{"compound": "non-crystalline InGaZnO₄ formed by cooling at 270 kelvin per picosecond", "system": "O atom (bonded to 3 In and 1 Ga; 2.65 Å from the defect) at an O vacancy (charge 0; the missing O was bonded to 2 In and 1 Ga; nearest metals Ga at 1.6 Å, In at 1.7 Å, In at 2.5 Å, In at 3.5 Å and In at 3.5 Å)", "method": "r2SCAN meta-GGA", "remark": "such values missed their lab check; a learned potential made the glass", "C_Q(¹⁷O) [MHz]": 3.03, "EFG asymmetry parameter η": 0.40}